{"formula": "Co3Ni4Cu3 intermetallic", "sg": "P3m1, no. 156", "case": "biaxially strained by -3% in the (0001) plane", "xc": "DFT-r2SCAN", "density of electronic states g(E) within roughly 0.2 eV on either side of the Fermi level [states/eV per atom]": 0.703, "spin polarization near E_F [%]": -58.04, "maximum local spin moment [μB]": 1.988}
{"formula": "chromium tantalum sulfide CrTaS4", "sg": "P-6m2, no. 187", "case": "pressure: 2 GPa", "xc": "rev-vdW-DF2", "density of electronic states g(E) within roughly 0.2 eV on either side of the Fermi level [states/eV per atom]": 0.437}
{"formula": "ReMoS2Se2", "case": "2D sheet, isotropic in-plane strain of +1.5%", "xc": "DFT-PBEsol", "density of electronic states g(E) within roughly 0.2 eV on either side of the Fermi level [states/eV per atom]": 0.520, "E(ε) − E(0) [meV/atom]": 4.432, "mean in-plane 2D stress (positive = tensile) [N/m]": 1.570}
{"formula": "copper oxide CuO", "sg": "P4_2/mmc, no. 131", "case": "biaxially strained by +2.4% in the (001) plane", "xc": "DFT-PBEsol", "density of electronic states g(E) within roughly 0.2 eV on either side of the Fermi level [states/eV per atom]": 0.534, "Fermi velocity averaged over the Fermi surface [10⁵ m/s]": 3.133, "E(ε) − E(0) [meV/atom]": 6.992, "avg. in-plane stress (+ = tension) [GPa]": 4.558}
{"formula": "cubic perovskite RuSrO3", "measured": "RuSrO3 (perovskite, Pnma): ordered moment 1.4 μB (for Ru, neutron diffraction)", "xc": "DFT-PBEsol", "density of electronic states g(E) within roughly 0.2 eV on either side of the Fermi level [states/eV per atom]": 0.609, "spin polarization near E_F [%]": 9.12, "maximum local spin moment [μB]": 0.924}
{"formula": "HgSiSb2", "sg": "R3m, no. 160", "case": "pressure: 3 GPa", "xc": "DFT (LDA)", "density of electronic states g(E) within roughly 0.2 eV on either side of the Fermi level [states/eV per atom]": 0.378}
{"formula": "β-brass (ZnCu)", "xc": "optB86b-vdW", "density of electronic states g(E) within roughly 0.2 eV on either side of the Fermi level [states/eV per atom]": 0.248}
{"formula": "Co2PI", "sg": "P-6m2, no. 187", "case": "pressure: 15 GPa", "xc": "DFT-PBEsol", "density of electronic states g(E) within roughly 0.2 eV on either side of the Fermi level [states/eV per atom]": 0.681, "Fermi velocity averaged over the Fermi surface [10⁵ m/s]": 3.348}